Computed values

At the GGA-PBEsol level, wurtzite AlN with Mg on 6.25% of the cation sites and Mo on 2.08% of the cation sites (stress-free, one quasi-random Al44Mg3MoN48 cell) (remark: the same calculation in r2SCAN+rVV10 missed its lab check) shows a thickness-mode electromechanical coupling coefficient kt² of 9.3 %.

At the r2SCAN-D4//ωB97X-D3(BJ) level, the gas-phase dissociative electron attachment e⁻ + AlH(OMe)2 → Al(OMe)2⁻ + H (remark: not checked against measurements) shows a minimum energy thermochemically required for the reaction at 0 K of 2.15 eV.

According to HSE06 on r2SCAN+rVV10 geometries, polar o-HfO2 with 25% of the cations replaced by Ti (zero pressure, one Hf24Ti8O64 SQS) (remark: not checked against measurements) has a calculated E_gap (counting any defect levels) of 4.30 eV.

According to vdW-DF2, InCl3 adsorbate on a clean NiAl(110) substrate (molecular adsorption, coverage 1.08 nm⁻²) has a length of the shortest adsorbate-to-surface In-Ni bond of 2.57 angstrom.

At the HSE06-D3//r2SCAN+rVV10 level, Mo(CO)6 on Ge(100)-(2×1) with each dimer atom capped by a single Cl (molecular adsorption, coverage 0.78 nm⁻²) (remark: not checked against measurements) shows an adsorption energy, defined as E(adsorbate/surface) − E(surface) − E(free adsorbate) of -0.50 eV.

At the r2SCAN with semicore states level, an O atom (bonded to 2 In and 1 Ga at 1.87 to 2.25 Å) in amorphous 2:1:1 indium-gallium-zinc oxide (melt-quench model no. 4, without defects) (remark: such values missed their lab check; a learned potential made the glass) shows a C_Q (e²qQ/h) of ¹⁷O of 4.60 MHz.

At the r2SCAN+rVV10//rev-vdW-DF2 level, SiH2I2 adsorbed on Si-terminated TiSi(210) (axes b < c < a) (remark: the same calculation in rev-vdW-DF2 missed its lab check on binding energies; some starts fell apart, so it may be short-lived) shows a harmonic Gibbs free energy of adsorption at 10 Pa and 200 °C of -0.73 eV, a harmonic Gibbs free energy of adsorption at 10 Pa and 300 °C of -0.47 eV and a harmonic Gibbs free energy of adsorption at 10 Pa and 400 °C of -0.20 eV.

According to HSE06 on r2SCAN geometries, the 24 Ga atoms in amorphous-phase InGaZnO4 (melt-quench model no. 6, without defects) (remark: such values missed their lab check; a learned potential made the glass) has an average magnitude of the ⁷¹Ga quadrupole coupling constant C_Q over all Ga atoms of 15.5 MHz, a ⟨abs(C_Q)⟩ of ⁷¹Ga over the 10 sites with 4 Ga–O bonds each of 14.5 MHz and a ⟨abs(C_Q)⟩ of ⁷¹Ga over the 12 sites with 5 Ga–O bonds each of 16.9 MHz.

At the HSE06 ΔSCF on r2SCAN+rVV10 geometries level, a C atom (bonded to 3 H and Al; one of 3 alike) of intact adsorbed AlMe3 on hydroxylated MgO(111) (13.1 bridging OH/nm²) (areal coverage of 1.09 per square nanometer) (remark: its lab check passed, but had no case like this) shows a C 1s core-level binding energy (CLBE, from the surface's pre-adsorption vacuum level, aligned to one measured peak) of 286.37 eV.

At the r²SCAN level, P substituting for Ru at the coincidence interface of RuAl(110) with Ta-terminated WC-type TaN(0001) (Ru replaced by a solute atom 3.4 Å from the interface, coverage one solute per 1.51 nm², 6 and 10 surface cells matched, relative rotation 24.7°, TaN strained 1.6% and -0.5%) (remark: not checked against measurements; an idealized interface, with no sites tried inside the TaN; a lower, rearranged form isn't counted) shows an energy change on moving the solute from a substitutional site in bulk RuAl to the segregation site of -0.29 eV.

At the PBE0-D3(BJ)/SMD//B3LYP-D4 level, the aqueous-phase reaction of OH⁻ with the hydrogen-terminated Si10 cage that cleaves the SiH2-Si bond at an edge site representing the (100) surface (3 additional explicit water molecules, 1 M etchant, associative mechanism) (remark: this method missed its lab check) shows a ΔG(separated reactants → reactant complex) at 25 °C of 29.0 kJ/mol, a G(TS1) − G(separated reactants) for Si–O formation at 25 °C of 57.7 kJ/mol, a ΔG of the first intermediate (adduct) vs. separated reactants at 25 °C of 29.5 kJ/mol, a free energy of the Si–Si cleavage transition state TS2 at 25 °C relative to the reactants at infinite separation of 51.4 kJ/mol, a ΔG of the second intermediate vs. separated reactants (bond broken, new group bound to the center, 25 °C) of 26.6 kJ/mol and a Gibbs energy ΔG of transition state 3 (hydrogen transfer step) with respect to infinitely separated reactants at 25 °C of 34.9 kJ/mol.

At the PBE0-D3(BJ)/SMD//B3LYP-D4 with 12 explicit outer waters level, [Cd(H2O)7]²⁺ + C2H7NO = [Cd(C2H7NO)(H2O)4]²⁺ + 3 H2O (aqueous) (ligand, in any protonation state: ethanolamine) (remark: the same calculation in ωB97M-V/SMD missed its lab check; the method's mean absolute error on like measurements is 2.2 log units) shows a log₁₀ K_bind (25 °C) of 7.9.

According to GGA-PBEsol, chlorine atoms randomly occupying carbon lattice sites in TaC (tantalum carbide) in Fm-3m, cubic (12% of C sites, equivalent to 5.8 per 100 total lattice sites) has a minimum interatomic distance r_min for Cl-Cl pairs of 2.75 angstrom, a shortest Cl–C distance of 2.79 angstrom, a shortest Cl–Ta distance of 2.32 angstrom, a minimum interatomic distance r_min for C-C pairs of 2.99 angstrom, a shortest C–Ta distance of 1.99 angstrom and a minimum interatomic distance r_min for Ta-Ta pairs of 2.65 angstrom.

According to LC-ωPBE-D3(BJ)/SMD//B3LYP-D4, the aqueous cleavage of the Si-O bond of Si(OH)3-OSi(OH)3 (a cluster model of SiO2) by water (helped by NH4⁺) (3 additional explicit water molecules, 1 M etchant, associative mechanism) (remark: this method missed its lab check; in ωB97M-V/SMD it lies below a neighboring minimum, so is no barrier from that side) has a G(TS1) − G(separated reactants) for Si–O formation at 25 °C of 60.8 kJ/mol and a G_rel of the 2nd TS (H transfer, 25 °C, reference: reactants at infinite separation) of 71.2 kJ/mol.

At the r2SCAN-D4/SMD//B3LYP-D4 level, the aqueous cleavage of the Si-N bond of Si(SiH3)(NH2)2-NHSiH3 (a cluster model of silicon-rich nitride) by water (helped by H3PO4) (3 additional explicit water molecules, 1 M etchant, associative mechanism) (remark: this method missed its lab check; in ωB97M-V/SMD it lies below a neighboring minimum, so is no barrier from that side) shows a TS4 Gibbs energy ΔG referenced to the separate reactants at 25 °C (transfer of hydrogen) of -38.0 kJ/mol.

At the B2GP-PLYP-D3(BJ)//ωB97X-D3(BJ) level, dissociative ionization of gaseous Ir(CO)(PH3) by electron impact to give Ir(PH3) + CO⁺ + 2 e⁻ (remark: not checked against measurements) shows a minimum energy thermochemically required for the reaction at 0 K of 16.53 eV.

At the r²SCAN level, O vacancy with added H near the amorphous SiO2/amorphous InGaZnO4 interface (within non-crystalline InGaZnO4, 0.8 Å from interface no. 1) (remark: one site in one model; the passivant doesn't stay bonded at the defect; this method missed its lab check) shows a length of the O-H bond, charge +3 of 0.976 angstrom, a harmonic O-H stretch wavenumber, charge state +3 of 3524 cm^-1, an anharmonic O–H stretch-mode frequency at charge state +3 of 3288 cm^-1, a harmonic O–D stretching frequency, charge state +3 of 2566 cm^-1 and a ν_anh(O-D), charge +3 of 2441 cm^-1.

According to HSE06-D3(BJ)//r2SCAN+rVV10, the etch step H2O2(g) → H2O (near the surface, with no covalent bond to it) + O (on the site's own Si and its neighbour Si), with the surface's Si-Si parted (the first reaction of H2O2 near the Si-O back bond of (*O)(*Si)(*SiH)SiH; O inserted in one of its back bonds) on H-terminated Si(100)-(2×1) (one H per dimer atom) (1.18 nm² slab model) (remark: r2SCAN+rVV10 missed its lab check on barriers; another bond may react more easily) has a barrier height ΔE‡ above the adsorbed pre-reaction complex of 0.90 eV, an energy of the transition state with respect to the infinitely separated reactants of 0.60 eV, an activation energy of the reverse reaction of 6.24 eV and an Ea,overall (largest value of later-state energy minus earlier-state energy) of 0.90 eV.

At the HSE06 on r2SCAN geometries level, an O atom (bonded to 3 In and 1 Zn at 1.92 to 2.44 Å) in amorphous 3:1:1 indium-gallium-zinc oxide (melt-quench model no. 1, without defects) (remark: such values missed their lab check; a learned potential made the glass) shows a C_Q (e²qQ/h) of ¹⁷O of 3.09 MHz.

At the r2SCAN+rVV10//rev-vdW-DF2 level, the reaction Ru(MeCp)2* + H* → Ru(MeCp)* + MeCpH* on Ru(0001) (MeCpH: 1-methylcyclopentadiene) (remark: the same calculation in rev-vdW-DF2 missed its lab check; the path may rise further; only an estimate, as no saddle converged) shows an activation barrier with respect to the separately adsorbed reactants of 1.43 eV.

At the r2SCAN-D4/SMD//B3LYP-D4 level, Ge-Ge scission by H2O(l) (Ge model cluster: GeH(GeH3)(OH)-GeH3) (direct mechanism in pure water, no adduct, 3 extra explicit H2O) (remark: this method missed its lab check; in ωB97M-V/SMD it lies below a neighboring minimum, so is no barrier from that side) shows a G_rel of the 2nd TS (H transfer, 25 °C, reference: reactants at infinite separation) of 113.4 kJ/mol.

According to rev-vdW-DF2, solid Zr(C4H9Se)2(C5H5)2 (C4H9Se has SMILES CC(C)(C)[Se-]) (P41212 molecular crystal, primitive cell of 4 formula units) has a calculated density of 1.700 g cm⁻³, a lattice constant a of 10.004 Å, a lattice constant c of 19.270 Å and a lowest optical phonon frequency at q = 0 of 15 cm^-1.

According to r2SCAN+rVV10//rev-vdW-DF2, CHC(O)O* on Rh(111) (remark: the same calculation in rev-vdW-DF2 missed its lab check; the slab's lower magnetic state isn't used) has a formation energy relative to CH4(g), H2O(g) and H2(g) of 3.34 eV.

According to GGA-PBEsol, Al–vacancy pair on the Ni sublattice in Ni2Al3 in P-3m1, trigonal (remark: the same calculation in r2SCAN missed its lab check on diffusion in compounds) has a defect formation energy (effective), E_f^eff, for the on-stoichiometry crystal at 300 °C of 1.05 eV.